PBEsol run on CsCl-type CuTi finished: net spin moment = 0.4 μB/atom